When a Si-on-C antisite defect complexed with a C vacancy in 4H-SiC (4H polytype, charge -1, spin 1/2, on the quasi-cubic site of C and the quasi-cubic site of C, about C1 symmetry, nucleus: C with 4 Si at 1.86 to 1.90 Å, 4.79 Å from the atom with the most spin) is calculated with DD-PBE0 on HSE06 geometries, the ¹³C Fermi contact term a is 12.0 MHz, the b(¹³C) (where A∥ = a + 2b) is 1.91 MHz and the site spin magnetisation (Voronoi-cell integration) is 0.018 electrons.